Computed values

Zn4Cu (space group I4/m, no. 87); r2SCAN; interband ε2 (3 eV): 7.2; interband ε2 (5 eV): 4.5
Pd6RhTa (space group I4/mmm, no. 139); r2SCAN; interband ε2 (0.5 eV): 60; interband ε2 (0.75 eV): 59; interband ε2 (1 eV): 57; interband ε2 (1.25 eV): 52; interband ε2 (1.5 eV): 45; interband ε2 (2 eV): 33
CaLa3Sn12 (space group P4/mmm); r2SCAN; interband ε2 (3 eV): 10; interband ε2 (5 eV): 6.0
Al3Pd3ZrY2 (space group Amm2, no. 38); r2SCAN; interband ε2 (3 eV): 12; interband ε2 (5 eV): 8.8
Bi2AgBa3O9 (space group P-3m1, no. 164); r2SCAN; interband ε2 (3 eV): 3.8; interband ε2 (5 eV): 1.0
YLaGeS (space group R3m, no. 160); r2SCAN+rVV10; interband ε2 (3 eV): 8.5; interband ε2 (5 eV): 7.0
Al2Mg9Ba (space group I41/amd, no. 141); r2SCAN; interband ε2 (0.5 eV): 97; interband ε2 (0.75 eV): 75; interband ε2 (1 eV): 61; interband ε2 (1.25 eV): 60; interband ε2 (1.5 eV): 46; interband ε2 (2 eV): 24
Ir3Rh3W2 (space group P-6m2, no. 187); r2SCAN; interband ε2 (3 eV): 39; interband ε2 (5 eV): 12